Calculated properties

IrBiO4(001) slab (P2_1/c), 3.7 Å thick layer by r2SCAN => surface energy γ 0.69 J/m2
α-quartz SiO2(0001) slab, 5.5 Å thick layer by MACE-MPA-0 (machine-learned potential) => surface energy γ 2.20 J/m2; vs measured: SiO2 (quartz, P3121): mean surface energy 0.78 J/m² (powder)
Ag2HgGeS3Te(010) slab (Cm), 12.0 Å thick layer by r2SCAN => surface energy γ 0.28 J/m2
HfCoSi2(001) slab (Cmcm), 13.6 Å thick layer by r2SCAN => surface energy γ 1.67 J/m2
Ba2SrAu6(10-10) slab (P6/mmm), 21.4 Å thick layer by HISS (remark: doubtful: it includes the strain energy of another functional's geometry) => surface energy γ 0.68 J/m2
FeCoNi3(100) slab (I4mm), 4.9 Å thick layer by r2SCAN (remark: doubtful: the cells may differ in a second way, such as a distortion that only some of them made, so their differences needn't come from the stated change) => surface energy γ 2.55 J/m2
Sr2CaBN3(110) slab (P4/mmm), 5.2 Å thick layer by PBEsol => surface energy γ 0.54 J/m2
Y2CrMnO6(010) slab (P2_1/c), 5.6 Å thick layer by HSE06 (remark: not the ground state) => surface energy γ 1.27 J/m2
Sc2PdCuAl4(010) slab (Amm2), 10.3 Å thick layer by HSE06 (remark: doubtful: it includes the strain energy of another functional's geometry) => surface energy γ 1.70 J/m2
SrAgP (P63/mmc), (11-20) surface, 4.4 Å film by r2SCAN => surface energy γ 0.89 J/m2
HfTi3P2(100) slab (I4mm), 5.4 Å thick layer by PBEsol => surface energy γ 2.21 J/m2
TaPt(100) slab (Pmma), 11.5 Å thick layer by SevenNet-0 (machine-learned potential) => surface energy γ 1.72 J/m2
SrSeO3(100) slab (Pnma), 12.5 Å thick layer by vdW-DF-cx (remark: doubtful: it includes the strain energy of another functional's geometry) => surface energy γ 0.50 J/m2
La2InGe (Amm2), (010) surface, 4.6 Å film by MACE-MPA-0 (machine-learned potential) => surface energy γ 0.85 J/m2
BaIrGa2(10-10) slab (P6_3/mmc), 11.1 Å thick layer by SevenNet-l3i5 (machine-learned potential) => surface energy γ 0.75 J/m2
In5N3P2(11-20) slab (R3m), 5.6 Å thick layer by LDA (remark: doubtful: it includes the strain energy of another functional's geometry) => surface energy γ 0.94 J/m2
WSnS3Se (Imm2), (110) surface, 5.1 Å film by r2SCAN+SOC => surface energy γ 0.24 J/m2
Pt2Ni(001) slab (I4_1/amd), 5.7 Å thick layer by PBEsol => surface energy γ 2.55 J/m2
CaZrV2O8(100) slab (I-4m2), 3.5 Å thick layer by SG4 (remark: doubtful: it includes the strain energy of another functional's geometry) => surface energy γ 0.56 J/m2
Ca2Ge3O8(110) slab (C2/m), 15.4 Å thick layer by OFR2 (remark: doubtful: it includes the strain energy of another functional's geometry) => surface energy γ 1.02 J/m2
Ba2SrS3 (P-3m1), (10-10) surface, 15.2 Å film by PET-MAD-S 1.6 (machine-learned potential) => surface energy γ 1.01 J/m2
Pb4Se3Te(100) slab (Imm2), 6.2 Å thick layer by LDA (remark: doubtful: it includes the strain energy of another functional's geometry) => surface energy γ 0.21 J/m2
BaRuP(100) slab (P4/nmm), 6.0 Å thick layer by HSE06 (remark: doubtful: it includes the strain energy of another functional's geometry) => surface energy γ 1.04 J/m2
Ta2AuAl(110) slab (P4mm), 10.1 Å thick layer by HSEsol (remark: doubtful: it includes the strain energy of another functional's geometry) => surface energy γ 2.24 J/m2
Ag7Cu3 (P4mm), (110) surface, 6.0 Å film by r2SCAN => surface energy γ 1.14 J/m2
MgTe(100) slab (P4_2/mnm), 11.6 Å thick layer by HSEsol (remark: doubtful: it includes the strain energy of another functional's geometry) => surface energy γ 0.22 J/m2
IrPTe (P213), (001) surface, 15.1 Å film by TPSS (remark: doubtful: it includes the strain energy of another functional's geometry) => surface energy γ 1.16 J/m2
TiHfNbC3(110) slab (I4mm), 8.9 Å thick layer by r2SCAN => surface energy γ 1.62 J/m2
ScTiTaO6(100) slab (P4_2nm), 4.7 Å thick layer by SevenNet-0+D3(BJ) (machine-learned potential) => surface energy γ 1.14 J/m2
CoPtNiSi3(11-20) slab (R3m), 5.6 Å thick layer by optB88-vdW (remark: doubtful: it includes the strain energy of another functional's geometry) => surface energy γ 1.74 J/m2
Hf2PdCu2(100) slab (P4/mbm), 10.2 Å thick layer by r2SCAN+D3(BJ)-ATM => surface energy γ 2.23 J/m2
Y5CuIn4(110) slab (P4/mmm), 9.9 Å thick layer by PBEsol => surface energy γ 1.02 J/m2